Computed values

HfSe2S [P21/m] (start: HSE06) was studied in G0W0 from HSE06, where its lowest direct QP gap from one-shot GW starting from HSE06 equals 1.31 eV and its G0W0 offset of the lowest direct gap above the band gap (HSE06 starting point) equals 0.19 eV. Rb2CdGe [Cmcm] (start: HSE06) was studied in G0W0 from HSE06, where its lowest direct QP gap from one-shot GW starting from HSE06 equals 0.94 eV and its G0W0 offset of the lowest direct gap above the band gap (HSE06 starting point) equals 0.13 eV.